Crystal; Space group; Functional; Specific surface energy [J/m²]
SbS (10-2) surface; P2_1/c; r2SCAN+rVV10; 0.2